Computed values

r²SCAN predicts that Ti6Ga2C [Fm-3m] has a mean density of states in a window of roughly ±0.2 eV centred on E_F of 0.996 states/eV per atom, a spin polarization P close to the Fermi level of -34.84 % and a maximum local spin moment of 0.320 Bohr magnetons.
optB88-vdW gives S substituting for O in BaRhSbO6 [P312] (5.56% S) a M_tot per cell of 6 Bohr magnetons and a maximum local spin moment of 0.972 Bohr magnetons.
r²SCAN gives Fe4Pd3Ni [I4/mmm] a net magnetic moment μ of 1.75 μB/atom.
r²SCAN gives the (010) facet of double perovskite Ca2ScOsO6 (film 8.4 angstroms in thickness) (remark: not the ground state) a calculated band gap of 0.71 eV.
LDA predicts that a 2D sheet of V2Se3 (remark: doubtful) has a work function Φ of 5.22 eV.
r²SCAN predicts that the (010) facet of ordered K0.5Na0.5TlO [Cm] (film 7.1 angstroms in thickness) has an IP of 3.96 eV.
BEEF-vdW predicts that a slab cut parallel to the (110) plane of AuAg4 (~9 Å slab cut parallel to {210} of the cubic parent structure, with Cu occupying the outermost Ag sites) has a work function Φ of 4.58 eV.
HSE06 predicts that the (110) facet of MgLa2 [P4/mmm] (film 7.9 angstroms in thickness) has a calculated band gap of 0.00 eV.